Computed values

## the reaction Hf(NH3)Cl2* → HfCl2* + NH3* on Hf/N-terminated HfN(100)
optB88-vdW//rev-vdW-DF2 results
remark: this method puts whole depositions too far uphill; the program warned about an electronic state
ΔEr (each adsorbed species calculated separately): -0.03 eV

## PhSH adsorbed on bare Cu2O(111), coverage 0.81 per nm², intact
rev-vdW-DF2//r2SCAN+rVV10 results
remark: not checked against measurements
adsorption energy E_ads (negative = exothermic): -1.55 eV

## a free-standing (011) film of 8 cation layers cut from polar orthorhombic (Pca21) HfO2, polar axis c, with 1 × (O²⁻ added on the positive face and O²⁻ taken off on the negative face) per 37 Å² cell
r2SCAN+rVV10 results
remark: not checked against measurements; it may have no barrier to the lower form; only metastable
relative change in interlayer spacing from the bulk value for cation layers 7 and 8 (layer 1 at the positive face of the polarisation): -4.8 %

## 3C-SiC in F-43m, Zn on Si's site, in its lowest form at each charge
DD-r2SCAN results
remark: not checked against measurements
acceptor level (0/1-) above Ev: 0.97 eV
pressure coefficient of the (0/-1) transition level relative to the valence band maximum: 2 meV/GPa
d(EC − ET)/dp, 0/-1 level: -4 meV/GPa

## SiOCH, modeled as methylated amorphous SiO₂ with 2.8 Si-CH₃ and 1.4 OH per nm², (3-aminopropyl)triethoxysilane adsorbed, surface cell area 1.45 nm², p = 10 Pa
transition-state theory on rev-vdW-DF2//r2SCAN+rVV10 results
remark: not checked against measurements; one patch of a glass that a learned potential made; the slab may have a lower form
log10 of the equilibrium site occupancy (fraction of sites) by the intact molecule at 250 °C, neglecting reactions: -5.6

## a-Ga-Zn-O (Ga:Zn = 2:1) containing an H_i defect, 168-atom supercell, sample 1, EF at the CBM, referenced to ½H₂
r2SCAN results
remark: a learned potential made the glass; the activation energy is too high, to judge by measurements
ΔEf(min) + ΔEm(long-range) for charge state +1: 0.86 eV

## amorphous In-Ga-Zn oxide (In:Ga:Zn = 1:3:2), O atom (bonded to 2 Ga and 1 Zn at 1.84 to 2.01 Å) (the higher in coupling of 2 such), defect-free, quenched sample 2
LAK on r2SCAN geometries results
remark: such values missed their lab check; a learned potential made the glass
C_Q(¹⁷O): 4.66 MHz

## an O vacancy with added Cl near the interface of amorphous HfO2 on amorphous In2O3, 2.0 Å into the amorphous HfO2 from interface 1
HISS results
remark: one site in one model; shallow levels aren't counted; includes a wider rearrangement of the stack
energetically favored charge state with the Fermi level at the top of the valence band of amorphous In₂O₃: 3 e
charge state of lowest formation energy at the conduction band minimum of amorphous In₂O₃: 1 e

## molybdenum (Mo) in Im3̄m, Mn_Mo at the 1/2⟨111⟩ screw dislocation, dislocation with b = 1/2⟨111⟩ lying along ⟨111⟩, defect–image distance 8.1 Å along the line
PBEsol results
shortest interatomic distance to Mn in the bulk crystal: 2.7 Å
net charge on the manganese atom from Löwdin population analysis, in the bulk: 0.42 e
Hirshfeld magnetic moment of Mn in the bulk: 2.09 μB

## silicon (Si) in Fd3̄m, (100) cleavage through a layer of substitutional In on Si sites, In areal density 1.69 nm⁻², i.e. 1 per 4 in-plane primitive cells, uncharged cell, interlayer spacing 1.36 Å at the cut
r2SCAN results
remark: on a k-mesh that may miss the band edges
calculated band gap at large rigid separation: 0.00 eV

## free-standing Hf₀.₅Zr₀.₅O₂ slab (parent phase: polar orthorhombic Pca21, orientation: (010), cation layers: 6), +1.5% in-plane biaxial strain, no adsorbates, polar axis along [001], Hf and Zr on alternating planes
r2SCAN+rVV10 results
remark: not checked against measurements; it may have no barrier to the lower form; only metastable
mean bond distance from surface O to its 2 nearest-neighbor cations: 1.98 Å
average net atomic charge (Bader) of surface oxygen with 2 cation neighbors: -1.22 e
mean bond distance from surface O to its 4 nearest-neighbor cations: 2.24 Å
average net atomic charge (Bader) of surface oxygen with 4 cation neighbors: -1.37 e

## amorphous In-Ga-Zn oxide (In:Ga:Zn = 1:2:1), In atom (bonded to 6 O; 3.78 Å from the defect) at interstitial H (charge -1; as a hydroxyl; nearest metals Ga at 2.3 Å, In at 2.4 Å, Ga at 2.6 Å, Zn at 2.6 Å and In at 2.6 Å)
r2SCAN results
remark: not checked against measurements; a learned potential made the glass; metals trap two of the electrons, and in HSE06 such forms are almost never as stable as charge +1; includes a lasting rearrangement of the glass; without the cell's charged background, about 0.2 eV higher per unit of positive charge; with the core hole its sign may differ
initial-state In 1s binding energy relative to the average for indium in the defect-free film: 0.05 eV
In 1s binding energy shift without final-state effects, relative to the same atom in the absence of the defect: 0.34 eV

## 2H-MoSe2 (P63/mmc) with Ta on 2% of the Mo sites (3.2×10²⁰ cm⁻³), bulk layered crystal, periodic array of neutral dopants, at the undoped r2SCAN+rVV10 lattice, no spin-orbit coupling
TASK on r2SCAN+rVV10 geometries results
remark: the same calculation in HSE06 missed its lab check
plasma effective mass of holes (undoped host, rigid bands, same carrier density): 0.909 m_0
unscreened plasmon energy of the undoped host at matched hole density in the rigid-band approximation (RBA): 0.700 eV

## single Hf atom on S-deficient freestanding monolayer 1T-ZrS₂, with a closest pair of S atoms removed from the top and bottom surfaces, at the energy maximum along the penetration reaction coordinate
r2SCAN+rVV10 results
energy cost of deforming the sheet: 1.67 eV

## α-PbO2-type TiO2 with 1 Y for Ti and 1 V for Ti in 8 formula units, lowest arrangement found, stress-free
r2SCAN+rVV10 results
remark: this method missed its lab check; functionals give different forms of the rutile cell; the α-PbO2-type cell is partly reconstructed; these methods wrongly put other TiO2 phases below rutile; the α-PbO2-type cell's phonons weren't tested
total energy with respect to the rutile phase: -74.2 meV per formula unit

## 4H-SiC (space group P6₃mc) with 1.56% of the Si atoms replaced by Te (7.6×10²⁰ cm⁻³), charge-neutral periodic doping, hexagonal site bonded to 4 carbon atoms, cell fixed to the undoped r2SCAN lattice, dopant site symmetry 3m, no spin-orbit interaction
HSE06 on r2SCAN geometries results
remark: not checked against measurements; another form is close in energy, and other methods may prefer it
doped-to-undoped conduction band velocity ratio at the filling level for one electron per dopant, corrected for supercell band folding: 0.97
conduction-band spectral weight after unfolding, at the energy one electron per impurity atom would reach: 79 %
Te character of the conduction band at the Fermi level corresponding to one electron per dopant: 4.7 %
host CB weight on the substitution site before doping (at EF for one electron per dopant): 1.1 %

## the gas-phase dissociation SO2F2⁻ → SO2F + F⁻
ωB97M-V//ωB97X-D3(BJ) results
remark: not checked against measurements
ΔE_diss(0 K): 2.42 eV

## amorphous SiBCN with 8 at.% H (Si₂₈B₂₄N₅₄C₈H₁₀ model), reaction Si-N + NH3 → Si-NH2 + H-N of one molecule with one Si-N bond, lowest obtained in a survey of bonds of the same type
r2SCAN+rVV10 results
remark: this method missed its lab check on reaction energies; the glass is a bond-switching model; this glass's gap and easiest reactions may be those of defects
ΔrE relative to the infinitely separated molecule and glass, negative if exoergic: -1.71 eV

## the gas-phase dissociative ionization e⁻ + SnH(vinyl) → SnH⁺ + C2H3 + 2 e⁻
CCSD(T)//ωB97X-D3(BJ) results
remark: not checked against measurements
thermochemical threshold at 0 K: 10.04 eV

## gas-phase dissociative electron attachment e⁻ + La(tBu)Cl2 → LaCl2 + tBu⁻
r2SCAN-D4//ωB97X-D3(BJ) results
remark: not checked against measurements
thermochemical threshold at 0 K: 2.49 eV

## oxygen vacancy in amorphous gallium–zinc oxide (Ga:Zn atomic ratio 1:5), 150-atom supercell, sample 6, EF at the CBM, referenced to ½O₂
r2SCAN results
remark: a learned potential made the glass; not checked against measurements; corrected for the glass's own relaxation
ΔEf(min) + ΔEm(long-range) for charge state +2: 3.55 eV

## InGaZnO₄ with an amorphous structure, In atom (neighbours O at 2.03, 2.10, 2.13, 2.24 and 2.25 Å; nearest metal Ga at 3.04 Å; 2.37 Å from the defect) at an O vacancy (charge +1; the missing O was bonded to 3 In and 1 Zn; nearest metals Zn at 1.8 Å, In at 2.2 Å, In at 2.4 Å, In at 2.5 Å and Zn at 3.0 Å)
LAK on r2SCAN geometries results
remark: not checked against measurements; a learned potential made the glass; the isotropic part lacks core polarization; this form is never the stable one in HSE06
isotropic part of the ¹¹⁵In hyperfine tensor: 69.0 MHz
¹¹⁵In A-tensor principal value (smallest by absolute value): 62.0 MHz
¹¹⁵In A-tensor principal value (middle by absolute value): 64.0 MHz
¹¹⁵In A-tensor principal value (largest by absolute value): 81.0 MHz

## shorted metal-ferroelectric-metal structure of Pca2_1 Hf₀.₅Zr₀.₅O₂(001) with W(110) as top and bottom electrodes, 8 cation planes thick, ordered alloy, bcc W strained to fit the film, abrupt single-domain model, polarization counted from cubic fluorite, with 1/2 F added for each outermost cation at its top interface, at the bottom electrode
LDA on r2SCAN+rVV10 geometries results
remark: the same calculation in r2SCAN+rVV10 missed its lab check; includes any change in the interface's bonding
change in electron Schottky barrier height on polarization reversal (P away from minus toward the electrode): -0.16 eV

## Pb substituting for Sn in free-standing monolayer 1T-SnS₂
HSE06 results
remark: the defect holds the carrier little better than the perfect sheet does; a charge is only barely stable; such values missed their lab check
transition level (2+/0) above Ev: 0.13 eV
transition level (2+/0) below Ec: 2.39 eV
defect level ε(+2/0) with respect to the vacuum level: -7.31 eV